Task: estimate the PET-OMat-S (machine-learned potential) result for orthorhombic MoW (Cmmm) (-1% biaxial strain parallel to (010)) (remark: without LO-TO splitting).
Answer: ω_max(Γ) 247 cm⁻¹